DFT results

At the vdW-DF-cx level, a HfZr₂CN₂(001) slab (Immm) (slab thickness = 9.8 Å) shows a DOS within ~0.2 eV of EF of 0.363 states/eV per atom. According to PBE, a neutral Sc vacancy (site 2 of 2) in Sc2InGaO6 (R3) (40-atom cell) has a calculated maximum bandgap in the neighbourhood of the Fermi energy of 2.804 eV and a calculated highest occupied to lowest unoccupied eigenvalue gap of 0.119 eV. At the PBE+D3 level, a SiC(101̄0) slab (P6₃/mmc) (slab thickness = 9.9 Å) shows a DOS within ~0.2 eV of EF of 0.432 states/eV per atom. According to MACE-MPA-0 (machine-learned potential), a neutral N-site vacancy (V_N) in NbZrCN (P4/mmm) (supercell size: 32 atoms, reference: pure elements) has a formation enthalpy of 2.76 eV.